DFT results

NdNiSb (F-43m, #216), temperature: 300, doping: 20 / r2SCAN (remark: 4f levels left out) / complexity factor (n-type, 10²⁰ carriers/cm³, 300 K) 7.2 / n-type power factor anisotropy at room temperature (best-axis peak over worst-axis value at the same doping) 1.0 / complexity factor (p-type, 10²⁰ carriers/cm³, 300 K) 3.2 / peak σS² along the most favourable axis relative to σS² along the least favourable axis at equal p-type doping (300 K) 1.0
Bi2PoTe2 (C2/m, #12), temperature: 300, doping: 20 / r2SCAN / complexity factor (n-type, 10²⁰ carriers/cm³, 300 K) 4.4 / complexity factor (p-type, 10²⁰ carriers/cm³, 300 K) 11.9 / peak σS² along the most favourable axis relative to σS² along the least favourable axis at equal p-type doping (300 K) 3.4 / dual-sign Seebeck coefficient at room temperature 0.0 μV K⁻¹
Cs3Au3Bi2 (R-3m), temperature: 300, doping: 20 / r2SCAN / complexity factor (n-type, 10²⁰ carriers/cm³, 300 K) 1.4 / n-type power factor anisotropy at room temperature (best-axis peak over worst-axis value at the same doping) 2.3 / complexity factor (p-type, 10²⁰ carriers/cm³, 300 K) 4.7 / peak σS² along the most favourable axis relative to σS² along the least favourable axis at equal p-type doping (300 K) 2.5